Formula  Space group  Theory  Net magnetic moment [μB per atom]
C26H24Cl2CoN8O10S2  P-1  r²SCAN+rVV10  0.0